[SCAN] In5P4As (Cm) (remark: doubtful: it includes the strain energy of another functional's geometry): formation energy = -0.3 eV/atom
[PBE] hexagonal Co2Ti3Si3 (P63/mcm): formation energy = -0.7 eV/atom